Computed values

BLYP run on InMn2Rh3 (space group P4/mmm), +1.6% uniaxial strain along [001], other dimensions held finished: net magnetic moment μ = 1.39 μ_B/atom
BLYP run on NaMnAs (space group P4/nmm), at 4.5 GPa finished: net magnetic moment μ = 0.67 μ_B/atom
PBEsol run on Hf2VCr2N5 (space group R3m) (remark: doubtful) finished: net magnetic moment μ = 0.22 μ_B/atom
WC run on Ni (space group Im-3m) finished: net magnetic moment μ = 0.50 μ_B/atom; vs expt.: Ni (bcc, Im-3m): saturation moment per atom 0.52 μB (film, grown on GaAs(100), thickness up to 3.5 nm)
vdW-DF2 run on CaV4O10 (space group Pmm2), spins ferromagnetic finished: net magnetic moment μ = 0.13 μ_B/atom
r²SCAN+rVV10 run on ZrCrGaC (space group P3m1) finished: net magnetic moment μ = 0.45 μ_B/atom
GAM run on Fe5CoNi (space group Cm), -4.5% biaxial strain in the (100) plane finished: net magnetic moment μ = 2.39 μ_B/atom
PBEsol run on FeNi2Au (space group R-3m), +1.5% biaxial strain in the (0001) plane, other dimensions held finished: net magnetic moment μ = 1.00 μ_B/atom